Computed values

Within RPBE//rev-vdW-DF2, the reaction SiH2I2* → SiH2I* + I* on Si-terminated CoSi2(111) precovered with 1.3 iPr-amd per nm² (1.49 nm² cell, iPr-amd: N,N'-diisopropylacetamidinate) is found to have a reverse barrier referenced to the products adsorbed separately of 1.64 eV and a transition-state energy relative to the gas-phase reactant of 1.83 eV.

Within r2SCAN meta-GGA, iron-doped wurtzite AlN (4.17% of cation sites) (stress-free, one quasi-random Al46Fe2N48 cell, uniform polarization reversal through the layered hexagonal structure) (remark: not checked against measurements) is found to have an activation barrier for ferroelectric switching of 230.2 meV per formula unit, an energy difference between the reversed and initial states at fixed dopant positions of 0.0 meV per formula unit and a P_s = ΔP/2 along the c axis of 134.4 μC/cm².

A self-supporting film (orientation (111), thickness 2.97 nm) of C1 Ta1 [Fm3̄m] (23 atomic layers, both faces Ta-terminated, 300 K, current along [10-1], by projection on atomic spheres) was studied in r2SCAN meta-GGA, where its proportion of conductance from surface states in the ballistic limit (weight within 5 Å of the surface exceeding 75%) equals 6 %.

Within DFT (PBEsol), vacancy-assisted diffusion of substitutional Ag on Pt sites in fcc Pt (path: the lowest for long-range travel) is found to have an activation barrier for hopping of 1.31 eV.

Within r2SCAN+rVV10//rev-vdW-DF2, the CF₃C(O)₂CHC(CF₃)O(ads) → hfac(ads) + O(ads) step on the Rh(100) surface (hfac: hexafluoroacetylacetonate) (remark: not checked against measurements) is found to have a reaction energy E_rxn, non-interacting separate adsorbates of -0.71 eV.

Within B2GP-PLYP-D3(BJ)//ωB97X-D3(BJ), the gas-phase dissociative ionization e⁻ + MgPh2 → MgPh + Ph⁺ + 2 e⁻ (remark: not checked against measurements) is found to have a 0 K thermochemical threshold energy of 11.26 eV.

Vacancy-mediated migration of Pt in N1 Nb2 [P3̄1m] (on Nb's site, paired with a vacancy of Nb) was studied in r2SCAN meta-GGA, where its net atomic charge of Pt from Bader analysis, lowest-energy state equals -0.84 e, its Pt magnetic moment in the lowest-energy configuration equals 0 Bohr magnetons, its defect relaxation volume in the ground state equals -3.8 Å3, its shortest Pt–N interatomic distance in the most stable configuration equals 2.26 Å and its shortest Pt–Nb interatomic distance in the most stable configuration equals 2.71 Å.

An O atom (of a hydroxyl; neighbours Ga at 2.03 Å (which has 5 O), Ga at 2.03 Å (5 O), In at 2.15 Å (6 O); H at 0.971 Å; 0.97 Å from the defect) at an O vacancy holding two H (charge +2; as one H on metal and a hydroxyl; the missing O was bonded to 2 In and 1 Ga; nearest metals Ga at 1.9 Å, In at 2.7 Å, Ga at 3.0 Å, Ga at 3.2 Å and In at 3.4 Å) in amorphous In-Ga oxide (In:Ga = 1:2) was studied in LAK on r2SCAN geometries (remark: such values missed their lab check; a learned potential made the glass), where its ¹⁷O QCC (C_Q) equals -6.73 MHz and its asymmetry η_Q of the quadrupole coupling tensor equals 0.35.

Within rev-vdW-DF2, the band of the O-H stretch of hydrogen-bonded OH bonded to Si (one mode per cell) at the reacting site after the step O-H* + Ir(EtCp)(cod) → O-Ir(cod)* + EtCpH (cod = 1,5-cyclooctadiene) on α-cristobalite SiO₂(101) slab bearing 4.9 single silanols (≡Si-OH) per square nanometer of surface (1.6 nm² cell) (remark: the product may have lower forms) is found to have a d_avg of the bonds involved in the stretching mode of 0.990 Å.

Within PBEsol ΔSCF on r2SCAN geometries, a C atom (bonded to 6 Ta at 2.18 to 2.24 Å; 3.1 Å from the defect's centre; 2.2 Å into the electrode from the electrode's outer plane) at a C vacancy (4.4 Å into the electrode from the electrode's outer plane) in a stack of monoclinic HfO2(001) between TaC(001) electrodes (remark: atoms' shifts narrowly missed their lab check; one small model of the interface; the stack has a lower, rebuilt form) is found to have a C 1s core-electron binding energy (CEBE) from the Fermi level, with one-line calibration to experiment of 283.59 eV, a ΔE_B(C 1s) relative to the electrode-interior average without the defect of 0.25 eV, an initial-state contribution to the C 1s core-level shift relative to the mean line position inside the electrode without the defect of 0.09 eV and a final-state (FS) part of the carbon 1s photoemission shift from the average line inside the electrode before the defect is introduced of 0.16 eV.

An O atom (bonded to 2 Ga and 1 Zn; 3.44 Å from the defect) at interstitial H (charge +1; as a hydroxyl; nearest metals Zn at 2.4 Å, Zn at 2.4 Å, Zn at 2.4 Å, Zn at 2.7 Å and Ga at 2.7 Å) in amorphous gallium-zinc oxide (1:1 Ga:Zn) was studied in HSE06 on r2SCAN geometries (remark: such values missed their lab check; a learned potential made the glass), where its ¹⁷O QCC (C_Q) equals 5.88 MHz.

Within DFT (PBEsol), Mo randomly substituted for W in C1 W1 [P6̄m2] (11.8 per 100 lattice sites, or 24% of the W sites) is found to have a root-mean-square displacement of atoms from their ideal lattice positions of 0.01 Å and a largest principal lattice strain in any cell vs. the perfect crystal at the same volume (±2 points) of 0.1 %.